At the DFT (r2SCAN) level, ZrMnCu4 in F-43m shows a magnetic moment of 0.65 μ_B/atom.
At the DFT (r2SCAN) level, Pd3Pt in Cmmm shows a magnetic moment of 0.40 μ_B/atom.
At the DFT (r2SCAN) level, WNi6Pt2 in P-1 shows a magnetic moment of 0.24 μ_B/atom.
At the r2SCAN+U level, CMnNa2O7Si in P21/m shows a magnetic moment of 0.00 μ_B/atom.
According to r2SCAN+rVV10, MnSe4Y2 in Fd-3m has a magnetic moment of 0.00 μ_B/atom.
According to r2SCAN+U, MnO6TeZn2 in C2/c has a magnetic moment of 0.00 μ_B/atom.
According to r2SCAN+U, CaNbO6W in Pc has a magnetic moment of 0.00 μ_B/atom.
According to DFT (r2SCAN), GeNbPt in P-62m has a magnetic moment of 0.00 μ_B/atom.
According to r2SCAN+rVV10, In2MnS2Se2 in R3m has a magnetic moment of 0.00 μ_B/atom.
According to DFT (r2SCAN), Co5Ni5Pt2 in C2/m has a magnetic moment of 1.17 μ_B/atom.
According to DFT (r2SCAN), CrS8Ta4 in P63/mmc has a magnetic moment of 0.00 μ_B/atom.
According to DFT (r2SCAN), B4Mn3 in Immm has a magnetic moment of 1.01 μ_B/atom.